At the PET-MAD-S 1.6 (machine-learned potential) level, Zr₂Ti₂Si₃GeTe₄ in C2 (remark: doubtful: it relaxed to a cell whose proportions differ from the given one's by over 8%) shows a Hill shear modulus of 33.68 GPa, an E_Hill of 80.35 GPa, a highest Γ-point phonon frequency of the simulation cell of 344.1 cm-1, an energy relative to the Fmm2 ordering of -0.713 meV per atom, a Voigt-Reuss-Hill Poisson ratio ν_VRH of 0.193 and a longitudinal wave speed cL in a polycrystal of 3.848 km/s.
According to HSE06, TaMn₄Au in F4̄3m (remark: doubtful) has a Hill shear modulus of 57.95 GPa, an E_Hill of 144.2 GPa, a C11 of 155.7 GPa, a C12 of 63.21 GPa, a C44 of 67.38 GPa and a Voigt-Reuss-Hill Poisson ratio ν_VRH of 0.244.
According to PET-OMat-S (machine-learned potential), VPd₅As in P4/mmm has a Hill shear modulus of 50.45 GPa, an E_Hill of 136.2 GPa, a C11 of 184.5 GPa, a C12 of 126.3 GPa, a C13 of 135.1 GPa and a C33 of 204.0 GPa.
According to PET-OMat-S (machine-learned potential), RuRhCo in Pmm2 has a Hill shear modulus of 127.4 GPa, an E_Hill of 312.1 GPa, a Voigt-Reuss-Hill Poisson ratio ν_VRH of 0.225, a longitudinal wave speed cL in a polycrystal of 5.659 km/s, a S-wave velocity of the polycrystalline material of 3.370 km/s and an elastic Debye temperature θD of 472.7 K.
At the LDA level, GaAsO3 in R3m (remark: doubtful: the cell is unstable against strain in DFT) shows a Hill shear modulus of 22.57 GPa, an E_Hill of 63.40 GPa, a C11 of 239.1 GPa, a C12 of 139.1 GPa, a C13 of 41.79 GPa and a C33 of 146.3 GPa.
At the PET-OMat-S (machine-learned potential) level, MgScSi₆ in P4/mmm shows a Hill shear modulus of 23.10 GPa, an E_Hill of 62.98 GPa, a C11 of 111.0 GPa, a C12 of 50.09 GPa, a C13 of 67.04 GPa and a C33 of 101.9 GPa.
At the MACE-MPA-0 (machine-learned potential) level, MnPt₄Cu₃ in Pmmm shows a Hill shear modulus of 73.62 GPa, an E_Hill of 194.8 GPa, a Voigt-Reuss-Hill Poisson ratio ν_VRH of 0.323, a longitudinal wave speed cL in a polycrystal of 4.315 km/s, a S-wave velocity of the polycrystalline material of 2.206 km/s and an elastic Debye temperature θD of 304.8 K.
At the SevenNet-l3i5 (machine-learned potential) level, Pt₃Cu₅ in P4mm shows a Hill shear modulus of 57.87 GPa, an E_Hill of 157.6 GPa, a C11 of 253.4 GPa, a C12 of 155.9 GPa, a C13 of 173.3 GPa and a C33 of 204.7 GPa.
At the PET-OMAD-S (machine-learned potential) level, Cu₂MgGeSe₄ in I4̄ shows a Hill shear modulus of 22.83 GPa, an E_Hill of 60.98 GPa, a C11 of 79.36 GPa, a C12 of 51.43 GPa, a C13 of 52.77 GPa and a C33 of 82.90 GPa.
According to PET-OMat-S (machine-learned potential), RhNi₃Ag₄ in R3m has a Hill shear modulus of 47.18 GPa, an E_Hill of 126.8 GPa, a C11 of 223.9 GPa, a C12 of 109.3 GPa, a C13 of 84.24 GPa and a C33 of 215.2 GPa.
According to SevenNet-0 (machine-learned potential), CuFe₃Ni₃ in R3m has a Hill shear modulus of 40.65 GPa, an E_Hill of 111.9 GPa, a C11 of 230.6 GPa, a C12 of 105.3 GPa, a C13 of 88.10 GPa and a C33 of 345.7 GPa.
According to SevenNet-0 (machine-learned potential), Cu7Sn in Fm-3m has a Hill shear modulus of 29.83 GPa, an E_Hill of 82.33 GPa, a C11 of 136.8 GPa, a C12 of 103.2 GPa, a C44 of 43.79 GPa and a Voigt-Reuss-Hill Poisson ratio ν_VRH of 0.380.
According to r2SCAN, MgIn2Se2S2 in C2 has a Hill shear modulus of 16.88 GPa, an E_Hill of 43.41 GPa, a Voigt-Reuss-Hill Poisson ratio ν_VRH of 0.286, a longitudinal wave speed cL in a polycrystal of 3.671 km/s and a S-wave velocity of the polycrystalline material of 2.010 km/s.
According to PET-OMat-S (machine-learned potential), HgCd₂SSe₂ in Imm2 has a Hill shear modulus of 15.03 GPa, an E_Hill of 40.62 GPa, a Voigt-Reuss-Hill Poisson ratio ν_VRH of 0.351, a longitudinal wave speed cL in a polycrystal of 3.336 km/s, a S-wave velocity of the polycrystalline material of 1.597 km/s and an elastic Debye temperature θD of 174.2 K.
At the HSE06 level, Mg4MnSe4Te in I-4 shows a Hill shear modulus of 16.10 GPa, an E_Hill of 43.31 GPa, a C11 of 64.26 GPa, a C12 of 35.40 GPa, a C13 of 40.41 GPa and a C33 of 58.95 GPa.
According to PET-MAD-S 1.6 (machine-learned potential), In₄Al₂Sb₃As₃ in P3m1 has a Hill shear modulus of 25.17 GPa, an E_Hill of 65.02 GPa, a C11 of 85.38 GPa, a C12 of 36.93 GPa, a C13 of 28.97 GPa and a C33 of 108.8 GPa.